Mo2TaSi6(110) surface (#12), d_slab = 8.5 Å / DFT (LDA) / WF 4.90 eV
TaWMo2 (Immm), (100) surface, 11.1 Å film / DFT-HSE06 / WF 4.06 eV
ZnNi2Co(10-10) surface (#166), d_slab = 5.8 Å / r2SCAN+rVV10 / WF 4.63 eV
Al4Ga2La(100) surface (#65), d_slab = 8.5 Å / DFT-PBEsol / WF 4.02 eV
Cu2CaSi(10-10) surface (#194), d_slab = 3.5 Å / DFT-HSE06 (remark: doubtful) / WF 3.12 eV
InTa4Se4S4(001) surface (#216), d_slab = 10.4 Å / TM / WF 4.57 eV
Cu2PtMn(100) surface (#139), d_slab = 5.5 Å / r2SCAN+rVV10 / WF 4.58 eV
ScTe4, (100) film, about 13 Å thick, with S for the outermost Te / DFT-PBEsol / WF 5.43 eV